{"compound": "single GeSe sheet adopting the SnS crystal structure", "system": "under -1% biaxial strain, relaxed from a polar initial structure", "method": "r2SCAN+rVV10", "remark": "not checked against measurements", "shortest Ge-Se distance (Ge with 5 neighbors) [Å]": 2.53, "longest Ge-Se distance (Ge with 5 neighbors) [Å]": 3.39}